First-principles data

monoclinic HfO2 [P21/c], Si on Hf's site next to Ta on Hf's site, charge 0, spin 1/2, about C1 symmetry, nucleus: O with 1 Si at 1.67 Å and 2 Hf at 2.13 to 2.18 Å, 1.67 Å from the atom with the most spin / HSE06 hybrid DFT / isotropic hyperfine parameter a for ¹⁷O: -67.3 MHz / anisotropic ¹⁷O hyperfine coupling constant b (A∥ = a + 2b): -8.93 MHz / ¹⁷O quadrupolar coupling constant C_Q: -3.29 MHz / η: 0.65 / ∫(ρ↑ − ρ↓) dV over the atom's Voronoi cell: 0.056 electrons / PAW-sphere s spin population of the atom: 0.007 electrons